Calculated properties

InHBr (001) (space group C2/m), 13.4 Å film; GGA-PBEsol; valence band maximum below the vacuum level 5.19 eV
SrScCuTe3 (space group P21/m), (010) surface, 8.4 Å film; MS1; valence band maximum below the vacuum level 4.84 eV
ordered WS$_{1.4}$Se$_{0.6}$, Te incorporated on the S sublattice (site 3 of 7) in a sheet, 1 in 14; LDA (remark: doubtful); valence band maximum below the vacuum level 5.67 eV
ZnAl$_2$Se$_4$ (101) (space group I$\bar{4}$2m), 9.7 Å film; sX-LDA; valence band maximum below the vacuum level 6.68 eV
Ge$_5$S$_2$Se$_2$Te (11$\bar{2}$0) (space group R3m), 3.9 Å film; r²SCAN; valence band maximum below the vacuum level 5.11 eV
MnGe4Se5, (100) film, about 9 Å thick; HSE; valence band maximum below the vacuum level 4.47 eV
Sr2SnS3 (space group C2/c), (110) surface, 10.8 Å film; HISS; valence band maximum below the vacuum level 4.56 eV
TlFeBr$_4$ (001) (space group Pnna), 10.1 Å film; r²SCAN (remark: not the ground state); valence band maximum below the vacuum level 7.08 eV
BaY$_2$NiO$_5$ (100) (space group Immm), 7.5 Å film; r²SCAN+rVV10 (remark: not the ground state); valence band maximum below the vacuum level 3.81 eV
LaNiBi (110) (space group F$\bar{4}$3m), 11.7 Å film; rMS-RPBEl; valence band maximum below the vacuum level 3.22 eV
RbHS (space group P21/m), (010) surface, 10.1 Å film; HSE12s; valence band maximum below the vacuum level 5.38 eV
Sr2CdTeO6 (space group C2/m), (010) surface, 8.6 Å film; HSEsol; valence band maximum below the vacuum level 7.12 eV
BaN$_6$ (010) (space group P2$_1$/m), 4.3 Å film; GGA-PBEsol; valence band maximum below the vacuum level 5.75 eV
MgBeCd$_2$Te$_4$ (010) (space group Cm), 8.8 Å film; MS1; valence band maximum below the vacuum level 5.57 eV
BeP2 (space group P41212), (001) surface, 12.7 Å film; MS2; valence band maximum below the vacuum level 5.64 eV
Mg2CdZnO4 (space group Cm), (010) surface, 5.0 Å film; r²SCAN+rVV10; valence band maximum below the vacuum level 5.76 eV
BaCaZnAs$_2$ (010) (space group Cmc2$_1$), 8.5 Å film; HSE; valence band maximum below the vacuum level 2.33 eV
MgZn$_2$WN$_4$ (100) (space group I$\bar{4}$2m), 7.0 Å film; GGA-PBEsol; valence band maximum below the vacuum level 5.82 eV
MgSnN$_2$ (110) (space group I$\bar{4}$2d), 6.8 Å film; r²SCAN; valence band maximum below the vacuum level 5.30 eV
scheelite-type ScVO$_4$ (001), 7.9 Å film; r²SCAN+D3(BJ)-ATM; valence band maximum below the vacuum level 8.14 eV
KAsF$_6$ (010) (space group C2/m), 7.7 Å film; HISS; valence band maximum below the vacuum level 12.49 eV
BaZnOS (100) (space group Pca2$_1$), 12.5 Å film; GGA-PBEsol; valence band maximum below the vacuum level 4.31 eV
LaSF (11$\bar{2}$0) (space group P$\bar{6}$m2), 8.2 Å film; r²SCAN; valence band maximum below the vacuum level 5.49 eV
CuAlSe$_2$ (11$\bar{2}$0) (space group R3m), 11.9 Å film; HSE; valence band maximum below the vacuum level 5.48 eV
ordered CdSe$_{0.8}$Te$_{0.2}$ (100) (space group I$\bar{4}$), 19.5 Å film; r²SCAN; valence band maximum below the vacuum level 5.75 eV
CdO, slab cut parallel to the (101) plane, about 10 Å thick, with Mg for the outermost Cd; HISS; valence band maximum below the vacuum level 6.76 eV
In$_4$GaP$_3$As$_2$ (100) (space group Imm2), 6.2 Å film; HSE; valence band maximum below the vacuum level 5.56 eV
BeTlBr3 (space group C2/m), (001) surface, 10.8 Å film; HISS+SOC; valence band maximum below the vacuum level 7.65 eV
BaSrNCl (11$\bar{2}$0) (space group R3m), 3.9 Å film; GGA-PBEsol; valence band maximum below the vacuum level 2.53 eV
scheelite-type BaMoO$_4$ (001) (space group I4$_1$/a), 9.5 Å film; HSE; valence band maximum below the vacuum level 8.01 eV
ordered BaSe$_{0.5}$Te$_{0.5}$ (110) (space group P4/mmm), 6.8 Å film; optB86b-vdW; valence band maximum below the vacuum level 4.50 eV
FrAuSe (100) (space group Cmcm), 14.6 Å film; r²SCAN+D4; valence band maximum below the vacuum level 4.14 eV